[r2SCAN on r2SCAN+rVV10 geometries] (2×1)-reconstructed Si0.5Ge0.5(100) with each dimer atom capped by a single Cl, surface Cl atom (bonded to Si, and to Hf of the adsorbate; 0.9 Å below the adsorbate-free surface's top heavy atom) beside intact adsorbed Hf(NMe2)4, coverage 0.82 per nm² (remark: one random arrangement of the alloy; at best metastable, as a reacted form is lower): Bader charge on Cl in the ground state = -0.74 e, QTAIM charge of Cl in the presence of the core hole, including the hole's charge = -0.07 e